Simulation summary

Within optB88-vdW//rev-vdW-DF2, SiClF$_3$(ads) → SiF$_3$(ads) + Cl(ads) on Si-terminated C54-phase TiSi$_2$(111) (remark: the same calculation in rev-vdW-DF2 missed its lab check) is found to have a forward activation barrier from the adsorbed reactant of 0.73 eV and a transition-state energy referenced to the vapor-phase reactant of 0.39 eV.

the reaction Al(CH3CH(CH2)CH3)2(CH2CHCH2)* → Al(CH3CH(CH2)CH3)(CH2CHCH2)* + CH3CH(CH2)CH3* on Al/Co-terminated CoAl(110) was studied in r²SCAN+rVV10//rev-vdW-DF2 (remark: the same calculation in rev-vdW-DF2 missed its lab check; a bond is so stretched that an adsorbate may be little more than its pieces; the program warned about an electronic state; the slab's lower magnetic state isn't used), where its forward activation barrier from the adsorbed reactant equals 0.24 eV.

SiO* → O* + Si* on Mo(321) was studied in rev-vdW-DF2 (remark: this method missed its lab check; the barrier may be too low, as DFT didn't follow the whole path), where its forward activation barrier from the adsorbed reactant equals 0.41 eV and its transition-state energy referenced to the vapor-phase reactant equals -4.07 eV.

the elementary step SiClI* → SiCl* + I* on the Ru/Si-terminated (110) surface of RuSi in the CsCl structure type was studied in RPBE//rev-vdW-DF2, where its forward activation barrier from the adsorbed reactant equals 0.09 eV.

Within rev-vdW-DF2, the elementary step CH$_3$NH* → CH$_2$NH* + H* at the Al/Ir-terminated (110) surface of IrAl (remark: this method missed its lab check) is found to have a forward activation barrier from the adsorbed reactant of 0.63 eV.

the surface reaction CH$_3$C(C)C(CC)CHCHCC_ads → CCCHCHCCC_ads + CH$_3$CC_ads over Ru(0001) was studied in rev-vdW-DF2 (remark: this method missed its lab check), where its forward activation barrier from the adsorbed reactant equals 1.08 eV.

Within r²SCAN+rVV10//rev-vdW-DF2, ligand dissociation over Si-terminated CoSi$_2$(111) (*Co(CH$_3$C(O)CHC(CH$_2$)O) → *Co + *CH$_3$C(O)CHC(CH$_2$)O) (remark: the same calculation in rev-vdW-DF2 missed its lab check; the saddle has no imaginary mode on a rigid slab; the surface itself rearranges; the barrier may be too low, as DFT didn't follow the whole path) is found to have a forward activation barrier from the adsorbed reactant of 0.84 eV.

Within RPBE//rev-vdW-DF2, the reaction CF3C(O)2CHC(O)CF(O)O* → CF3C(O)2CHCO* + OCFO* on Cu(111) is found to have a forward activation barrier from the adsorbed reactant of 0.34 eV.

the reaction SiH3N(CH3)2* → N(CH3)2* + SiH3* on Si-terminated tetragonal MoSi2(112) precovered with 12.1 O per nm² (1.24 nm² cell) was studied in optB88-vdW//rev-vdW-DF2 (remark: the same calculation in rev-vdW-DF2 missed its lab check on clean surfaces' barriers; the surface itself rearranges; the layer has a lower arrangement that the search missed; may include a further rebuilding of the surface), where its forward activation barrier from the adsorbed reactant equals 1.29 eV.

Within optB88-vdW//rev-vdW-DF2, the conversion of the SiIOC(CH$_3$)(CHC(CH$_3$)(O)) adsorbate to acetylacetonate and SiI adspecies at the Si-terminated (111) face of NiSi$_2$ (acac: acetylacetonate) (remark: the same calculation in rev-vdW-DF2 missed its lab check) is found to have a forward activation barrier from the adsorbed reactant of 1.21 eV.

Within rev-vdW-DF2, the decomposition of surface-bound CH$_3$C(CH$_2$)OH to surface-bound CH$_3$C(CH)OH and hydrogen adatom on Rh(211) (remark: this method missed its lab check) is found to have a forward activation barrier from the adsorbed reactant of 0.44 eV and a transition-state energy referenced to the vapor-phase reactant of -1.35 eV.

Within RPBE//rev-vdW-DF2, the reaction Pt(acac)* → Pt(CH3C(O)CHC(CH2)O)* + H* on Pt(111) (acac: acetylacetonate) is found to have a forward activation barrier from the adsorbed reactant of 1.76 eV.

Within rev-vdW-DF2, the reaction cyclo[CH2CH2CH2CHCHCH]* → chd* + H* on Al-terminated γ-TiAl(110) (chd: 1,3-cyclohexadiene) (remark: this method missed its lab check) is found to have a forward activation barrier from the adsorbed reactant of 1.03 eV.

Within r²SCAN+rVV10//rev-vdW-DF2, the dissociation of CH$_3$CHCHC* into CH$_3$CCHC* and H* on the Si-terminated HfSi(210) surface (lattice parameters b < c < a) (remark: the same calculation in rev-vdW-DF2 missed its lab check) is found to have a forward activation barrier from the adsorbed reactant of 1.12 eV.

Within RPBE//rev-vdW-DF2, the elementary step Al(CH$_3$)$_3$Cl* + * → Al(CH$_3$)$_2$Cl* + CH$_3$* on Al-terminated Al$_3$Ti(110) is found to have a forward activation barrier from the adsorbed reactant of 0.48 eV.

Within optB88-vdW//rev-vdW-DF2, Cl atom transfer from adsorbed SiClN(CH$_3$)$_2$ to the Si-terminated NbSi$_2$(10-12) surface, leaving SiN(CH$_3$)$_2$* (remark: the same calculation in rev-vdW-DF2 missed its lab check) is found to have a forward activation barrier from the adsorbed reactant of 0.69 eV.

Within rev-vdW-DF2, the decomposition of surface-bound CH$_3$CH(CH$_2$)OH to surface-bound CH$_3$C(CH$_2$)OH and hydrogen adatom on Ni(111) (remark: this method missed its lab check) is found to have a forward activation barrier from the adsorbed reactant of 0.32 eV.

Within r²SCAN+rVV10//rev-vdW-DF2, dissociation of adsorbed SiHF$_2$ into adsorbed SiF$_2$ and an adsorbed H atom on Si-terminated IrSi(011) (axes b < a < c) (remark: the same calculation in rev-vdW-DF2 missed its lab check; the barrier may be far too high, as the path may not begin at the reactant's lowest pose) is found to have a forward activation barrier from the adsorbed reactant of 0.45 eV.

Within rev-vdW-DF2, the elementary step CH$_3$NH* + * → CH$_3$* + NH* on Al-terminated RuAl(100) (remark: this method missed its lab check) is found to have a forward activation barrier from the adsorbed reactant of 2.25 eV.

the surface reaction CCCCC(a) → CCCC(a) + C(a) over Al-terminated CuAl$_2$(001) (θ phase) was studied in rev-vdW-DF2 (remark: this method missed its lab check; the surface itself rearranges), where its forward activation barrier from the adsorbed reactant equals 1.86 eV.

Within RPBE//rev-vdW-DF2, the formation of MoO$_2$Br* and NH$_3$* from MoO$_2$(NH$_3$)Br* on the Mo/N-terminated (001) facet of β-phase Mo$_2$N is found to have a forward activation barrier from the adsorbed reactant of 0.67 eV.

AlH(acac)* decomposition to AlH* and acac* over Al/Ni-terminated NiAl(110) (acac: acetylacetonate) was studied in rev-vdW-DF2 (remark: this method missed its lab check), where its forward activation barrier from the adsorbed reactant equals 1.42 eV.

the SiH$_2$I* → SiH$_2$* + I* step on the Ni-terminated δ-Ni$_2$Si(100) slab (axes b < a < c) was studied in r²SCAN+rVV10//rev-vdW-DF2 (remark: the same calculation in rev-vdW-DF2 missed its lab check; a pose with a barely broken bond is lower), where its forward activation barrier from the adsorbed reactant equals 0.53 eV.

Within r²SCAN+rVV10//rev-vdW-DF2, the elementary step CH$_3$O* → HCHO* + H* at the Co/Si-terminated (100) surface of CoSi (remark: the same calculation in rev-vdW-DF2 missed its lab check; the energy of spin polarization is rev-vdW-DF2's; the slab's lower magnetic state isn't used) is found to have a forward activation barrier from the adsorbed reactant of 0.72 eV.

Within RPBE//rev-vdW-DF2, the reaction Ti(NH)* → Ti* + NH* on N/Ti-terminated TiN(100) is found to have a forward activation barrier from the adsorbed reactant of 2.11 eV.

the reaction W(C2H5)F4* → WF4* + C2H5* on W(110) was studied in RPBE//rev-vdW-DF2, where its forward activation barrier from the adsorbed reactant equals 0.42 eV.

Within rev-vdW-DF2, CH₃CH₂C(O)CCHCHCH* dissociation to CH₃CH₂C(O)CCHCHC* + H* at the (0001) surface of cobalt (remark: this method missed its lab check) is found to have a forward activation barrier from the adsorbed reactant of 0.46 eV.

Within r²SCAN+rVV10//rev-vdW-DF2, Al(N(CH$_3$)$_3$)_ads → Al_ads + N(CH$_3$)$_3$_ads on Al$_3$Ta(110) (Al termination) (remark: the same calculation in rev-vdW-DF2 missed its lab check) is found to have a forward activation barrier from the adsorbed reactant of 0.31 eV.

the reaction SiH3N(CH3)2* → SiH2N(CH3)2* + H* on Si-terminated ZrSi2(021) (axes c < a < b) was studied in RPBE//rev-vdW-DF2 (remark: DFT didn't follow the whole path; the reactant is unbound in this method, so this means little), where its forward activation barrier from the adsorbed reactant equals 0.20 eV.

the elementary step SiH$_2$Cl$_2$* → SiHCl$_2$* + H* at the Ni/Si-terminated (111) surface of NiSi was studied in optB88-vdW//rev-vdW-DF2 (remark: the same calculation in rev-vdW-DF2 missed its lab check), where its forward activation barrier from the adsorbed reactant equals 0.27 eV and its transition-state energy referenced to the vapor-phase reactant equals -0.22 eV.

CH$_2$OH* → CH$_2$* + OH* on Hf/N-terminated HfN(100) was studied in optB88-vdW//rev-vdW-DF2 (remark: the same calculation in rev-vdW-DF2 missed its lab check; the program warned about an electronic state), where its forward activation barrier from the adsorbed reactant equals 0.42 eV.